{"compound": "monoclinic gallium(III) oxide", "system": "In-vacancy pair (In_Ga–V_Ga), charge -1, spin 1, on the Ga site with 4 O at a mean 1.84 Å and the Ga site with 6 O at a mean 2.00 Å, about Cs symmetry, nucleus: Ga with 6 O at 1.91 to 2.09 Å, 1.98 Å from the atom with the most spin, mean of 2 alike", "method": "HSE06", "remark": "the isotropic part lacks core polarization", "Fermi contact term for ⁶⁹Ga [MHz]": -42.4, "⁶⁹Ga anisotropic hyperfine parameter b (A∥ = a + 2b) [MHz]": -0.22}
{"compound": "gallium(III) nitride (GaN)", "system": "S-vacancy pair (S_N–V_Ga), charge 0, spin 1, about C1 symmetry, nucleus: Ga with 4 N at 1.92 to 1.95 Å, 1.93 Å from the atom with the most spin", "method": "r2SCAN on HSE06 geometries", "remark": "the isotropic part lacks core polarization; in a test radical the isotropic part was over 25% off the all-electron value", "Fermi contact term for ⁶⁹Ga [MHz]": -52.6, "⁶⁹Ga anisotropic hyperfine parameter b (A∥ = a + 2b) [MHz]": 0.56}